{"compound": "CrNbF6", "space_group": "#139", "system": "(001) facet, top layer F, then CrNbF4", "method": "r2SCAN+U", "local moment on the chromium atoms nearest the surface [μB]": 3.07, "local moment on the niobium atoms nearest the surface [μB]": 0.43}
{"compound": "CaCu2S2", "space_group": "P-3m1", "system": "P on S's site", "method": "r2SCAN with HSE06 band edges", "unpaired electron count at charge 0": 1, "unpaired electron count at charge -1": 0.00}
{"compound": "Ca5Mg4Rh4", "space_group": "#87", "system": "(110) facet, top layer a half-occupied layer of Ca, then Ca and Rh", "method": "DFT-r2SCAN", "surface energy [J/m^2]": 0.85}
{"compound": "ZrVSi", "space_group": "P4/nmm", "system": "(101) surface, ending in half a plane of Si over V", "method": "DFT-r2SCAN", "local moment on the vanadium atoms nearest the surface [μB]": 1.34}
{"compound": "ZnSb2O4", "space_group": "#135", "system": "F-for-O substitution (F(O)), site multiplicity 8, Wyckoff letter h, frac. coords 0.14 0.4 0", "method": "r2SCAN with HSE06 band edges", "zero-phonon transition energy for hole capture by the q = 0 defect [eV]": 3.13, "lattice relaxation energy for hole capture by the 0 charge state [eV]": 0.52, "average phonon energy for hole capture in charge state 0 [meV]": 50, "lower-bound estimate of the Huang–Rhys parameter S for hole trapping in charge state 0": 10.3, "classical activation energy for non-radiative capture of a hole by the defect with charge 0 [eV]": 3.33, "peak emission energy E_em for hole capture at charge 0 (if radiative) [eV]": 2.62}
{"compound": "Bi2TeO6", "space_group": "#64", "system": "(001) facet, top layer a half-occupied layer of Bi2Te, then O, from the bulk band edges", "method": "DFT-HSE06", "VBM depth below vacuum [eV]": 5.99}
{"compound": "AuInSe2", "space_group": "#121", "system": "(001) facet, top layer Au, then 2 Se, from the bulk band edges", "method": "DFT-HSE06", "conduction band minimum below the vacuum level [eV]": 3.97}
{"compound": "Ca5Pd2", "space_group": "#15", "system": "(110) facet, top layer Ca, then Pd", "method": "DFT-r2SCAN", "workfunction [eV]": 2.77}
{"compound": "monoclinic HfO2", "space_group": "#14", "system": "Al-Si pair (Al(Hf)–Si(Hf))", "method": "DFT-HSE06", "association energy (Al(Hf)⁰ + Si(Hf)⁰ -> (Al(Hf)–Si(Hf))⁰, positive if bound) [eV]": 1.00, "association energy (Al(Hf)⁻¹ + Si(Hf)⁰ -> (Al(Hf)–Si(Hf))⁻¹, positive if bound) [eV]": 0.85}
{"compound": "Si2Se", "space_group": "#63", "system": "Se-site vacancy (V(Se))", "method": "r2SCAN+rVV10 with HSE06 band edges", "ε(0/-1) − E_v [eV]": 0.23, "E_c − ε(0/-1) [eV]": 0.28}
{"compound": "β-Li3TaO4", "space_group": "#15", "system": "Cl-for-O substitution (Cl(O)), 8f site at (0.06, 0.14, 0.62)", "method": "r2SCAN with HSE06 band edges", "remark": "further charges may be stable", "emission bandwidth at room temperature for hole capture by a center of charge 0 [eV]": 0.77}
{"compound": "BiZr2O2", "space_group": "#139", "system": "(103) facet, top layer O, then Zr", "method": "DFT-r2SCAN", "surface energy [J/m^2]": 0.94}
{"compound": "Mn0.222Pd0.778NiAs", "space_group": "#189", "system": "random substitutional alloy", "method": "DFT-r2SCAN", "average sphere-integrated spin moment magnitude per Mn atom [μB]": 3.66, "average sphere-integrated spin moment magnitude per Ni atom [μB]": 0.06}
{"compound": "Sr3Cu2Fe2O5S2", "space_group": "#139", "system": "(101) facet, top layer a half-occupied layer of Sr, then O", "method": "DFT-r2SCAN", "calculated surface band gap [eV]": 0.33}
{"compound": "Mo3S2Se2", "space_group": "#148", "system": "random substitutional alloy", "method": "DFT-r2SCAN", "formation energy from the elements [eV atom⁻¹]": -0.69}
{"compound": "wadsleyite (Mg2SiO4)", "space_group": "#74", "system": "Si-on-Mg antisite (Si(Mg)), on the 8g position, fractional coordinates 0.25, 0.63, 0.25", "method": "r2SCAN with HSE06 band edges", "remark": "further charges may be stable", "zero-phonon transition energy for hole capture by the q = 0 defect [eV]": 4.61, "lattice relaxation energy for hole capture by the 0 charge state [eV]": 1.67, "average phonon energy for hole capture in charge state 0 [meV]": 74, "lower-bound estimate of the Huang–Rhys parameter S for hole trapping in charge state 0": 22.6, "classical activation energy for non-radiative capture of a hole by the defect with charge 0 [eV]": 1.30, "peak emission energy E_em for hole capture at charge 0 (if radiative) [eV]": 2.95}
{"compound": "Nb9Ni4Ge", "space_group": "#140", "system": "(100) facet, top layer Ni, then Nb", "method": "DFT-r2SCAN", "workfunction [eV]": 4.09}
{"compound": "SrRe2O8", "space_group": "#164", "method": "r2SCAN+rVV10", "Re–O nearest-neighbor distance [Å]": 1.71, "Sr–O nearest-neighbor distance [Å]": 2.49}
{"compound": "Cu2(PO4)F", "space_group": "#15", "system": "neutral O-site vacancy (V(O)), 8f (0.18, 0.09, 0.4), under oxygen-rich growth conditions", "method": "DFT-r2SCAN", "formation energy before geometry optimization [eV]": 4.49, "change in total magnetization [μB]": 0.0}
{"compound": "MgVO3", "space_group": "#63", "system": "(101) facet, top layer MgVO3, then MgVO3, from the bulk band edges", "method": "r2SCAN+U", "conduction band minimum below the vacuum level [eV]": 2.54}
{"compound": "CoAs2O6", "space_group": "#162", "system": "(10-11) facet, top layer a half-occupied layer of Co, then O", "method": "r2SCAN+U", "surface relaxation Δz of the outer Co atoms (relative to the slab center, outward positive) [Å]": -0.60}
{"compound": "ordered Cd0.25Zn0.75S", "space_group": "#215", "system": "(210) facet, top layer Cd (out of CdZn), then S, a half-occupied layer of Zn and S, from the bulk band edges", "method": "DFT-HSE06", "VBM depth below vacuum [eV]": 6.04}
{"compound": "ScZrN2", "space_group": "P4/mmm", "system": "(110) surface, ending in ScZrN2 over ScZrN2", "method": "DFT-r2SCAN", "surface relaxation Δz of the outer Zr atoms (relative to the slab center, outward positive) [Å]": -0.11, "surface relaxation Δz of the outer N atoms (relative to the slab center, outward positive) [Å]": -0.01, "surface relaxation Δz of the outer Sc atoms (relative to the slab center, outward positive) [Å]": -0.08}
{"compound": "Ta2O5", "space_group": "C2", "method": "DFT-r2SCAN", "energy above the convex hull [meV per atom]": 413, "cohesive energy per atom [eV atom⁻¹]": 6.98, "density ρ [g/cm³]": 9.34, "formation energy with SOC [eV atom⁻¹]": -2.671, "expt.": "Ta2O5 (phase not stated): cohesive energy = 7.16 eV per atom (atomization enthalpy at 298 K, from measured heats, thermochemical cycle), density = 8.24 g/cm³, formation enthalpy = -2100 kJ/mol (298 K)"}